First-principles data

formula; space group; experimental value; functional; result
W3Pt6Co2Cu; Cmmm, no. 65; -; EAM (force field); "Voigt–Reuss–Hill shear modulus 49.03 GPa; isotropic Young's modulus in the Voigt–Reuss–Hill (VRH) scheme 135.9 GPa; max. Γ phonon freq. (computed cell) 212.7 1/cm; excess enthalpy over a mechanical mixture of P4/mmm WPt2Cu and P4/mmm WPt2Co 0.727 meV per atom; νH 0.386; vL (polycrystal) 3.831 km/s"
γ-CuI; F-43m, no. 216; C11 = 45.1 GPa (sphalerite), C12 = 30.7 GPa (sphalerite), C44 = 18.2 GPa (sphalerite); PET-OMAD-S (machine-learned potential); "Voigt–Reuss–Hill shear modulus 15.21 GPa; isotropic Young's modulus in the Voigt–Reuss–Hill (VRH) scheme 41.33 GPa; elastic stiffness constant C11 60.06 GPa; elastic stiffness constant C12 43.18 GPa; elastic stiffness constant C44 22.54 GPa; νH 0.359"
Ba2ScZrO6; Fm-3m; -; PET-OMAD-S (machine-learned potential); "Voigt–Reuss–Hill shear modulus 73.42 GPa; isotropic Young's modulus in the Voigt–Reuss–Hill (VRH) scheme 186.4 GPa; elastic stiffness constant C11 264.4 GPa; elastic stiffness constant C12 69.83 GPa; elastic stiffness constant C44 60.75 GPa; νH 0.269"
Sc4Ag4Al3In; Imm2; -; PET-OMat-S (machine-learned potential); "Voigt–Reuss–Hill shear modulus 40.54 GPa; isotropic Young's modulus in the Voigt–Reuss–Hill (VRH) scheme 103.7 GPa; max. Γ phonon freq. (computed cell) 295.3 1/cm; excess enthalpy over a mechanical mixture of P-6m2 ScAgIn and P-6m2 ScAgAl 4.046 meV per atom; νH 0.279; vL (polycrystal) 4.818 km/s"